Calculated properties

r2SCAN+rVV10 run on Tl₂ScNpSe₄ [P2/m, No. 10] finished: largest sphere-integrated spin magnetic moment = 3.68 μ_B
r2SCAN meta-GGA run on K₂CoAgH₆ [P3̄m1, No. 164] finished: average Bader volume of K = 22.3 Å³, average Bader volume of Co = 10.7 Å³, average Bader volume of Ag = 24.9 Å³, average Bader volume of H = 9.7 Å³
r2SCAN meta-GGA run on MnPd8Zn2 [C2/m] finished: elastic modulus c44 = 75.5 GPa, elastic modulus c55 = 31.9 GPa, elastic modulus c66 = 78.6 GPa, elastic modulus c15 = -22.1 GPa, elastic modulus c25 = 5.2 GPa, elastic modulus c35 = 16.3 GPa
HSE06 hybrid DFT run on RbLiBeF₄ [P6₃, No. 173] finished: calculated Eg = 9.20 eV
HSE06 hybrid DFT run on Na₂TlGdO₄ [Fmmm, No. 69] finished: calculated lowest direct bandgap = 2.21 eV, calculated fundamental gap including spin–orbit effects = 2.17 eV
r2SCAN meta-GGA run on Ca₂Cu₂Zn₁₅ [R3̄m, No. 166] finished: average Bader volume of Ca = 13.8 Å³, average Bader volume of Cu = 15.0 Å³, average Bader volume of Zn = 15.8 Å³
r2SCAN meta-GGA run on La₂Au₅Zn₃ [Ibam, No. 72] finished: average Bader volume of La = 22.1 Å³, average Bader volume of Au = 24.5 Å³, average Bader volume of Zn = 14.0 Å³
r2SCAN+rVV10 run on BaGa₂Te₄ [Cccm, No. 66] finished: energy above hull (E_hull) = 0.0 meV per atom, energy of cohesion = 3.55 eV per atom, theoretical density = 5.35 g/cm³, formation energy with SOC = -0.924 eV per atom
r2SCAN meta-GGA run on TaMoIr₆ [P6̄m2, No. 187] finished: N(EF) including spin-orbit coupling = 0.44 per eV per atom
r2SCAN meta-GGA run on CaScO(AsO4) [C2/c] finished: DOS effective mass md* of the conduction band = 0.52 m0, Nc at 300 K = 9.4e+18 per cm³, energy of the next conduction band above the lowest one = 1.18 eV, effective hole mass = 1.5 m0, density of states effective mass of holes = 5.4 m0, effective density of states in the valence band at 300 K = 3.1e+20 per cm³
r2SCAN+U run on MnRhSnO6 [P42nm] finished: Mn–O nearest-neighbor distance = 1.89 Å, Rh–O nearest-neighbor distance = 1.95 Å, Sn–O nearest-neighbor distance = 2.03 Å
r2SCAN + spin-orbit coupling run on ZnThN₂ [R3̄m, No. 166] finished: valence-band spin splitting = 0.00 meV, valence-band linear Rashba/Dresselhaus spin-splitting coefficient = 0.00 eV Å, spin splitting ΔCB = 0.00 meV, spin-splitting parameter α of the conduction band = 0.00 eV Å
r2SCAN meta-GGA run on ScMgSn [P4/nmm, No. 129] finished: Fermi-level DOS projected onto Sc 3d orbitals (per eV per Sc atom) = 1.04, Fermi-level DOS projected onto Sn 5s orbitals (per eV per Sn atom) = 0.014, Fermi-level DOS projected onto Sn 5p orbitals (per eV per Sn atom) = 0.15
r2SCAN+U run on Ba₂NiReO₆ [Fm3̄m, No. 225] finished: theoretical density = 7.81 g/cm³
r2SCAN meta-GGA run on NaCe₂Ag₃S₆ [C2/m, No. 12] finished: Ag–S nearest-neighbor distance = 2.53 Å, Ce–S nearest-neighbor distance = 2.60 Å, Na–S nearest-neighbor distance = 2.82 Å
r2SCAN meta-GGA run on Li₅CmO₅ [C2/m, No. 12] finished: Li–O nearest-neighbor distance = 1.92 Å, dNN(Cm–O) = 2.05 Å